DFT results

Task: estimate the DFT-r2SCAN result for Al6Au2Pd (001) in Immm, #71 (t_film = 12.6 Å).
Answer: E_vac − EF 4.57 eV

Task: estimate the DFT-HSE06 result for a neutral vacant Si site (Va_Si) in PtRhSi2Y in I-4m2, #119 (25-atom supercell, elemental reference states) (remark: doubtful: it includes the strain energy of another functional's geometry).
Answer: defect formation energy 2.48 eV

Task: estimate the DFT-r2SCAN result for Cd6GdLa in P-6m2, #187.
Answer: volume per atom 24.8 Å³ per atom

Task: estimate the DFT-r2SCAN result for a neutral Sn-on-Si antisite in Y3Rh9Sn3Si2 in P-62m (34-atom cell).
Answer: N(E) within ~0.4 eV of EF 0.276 states/eV per atom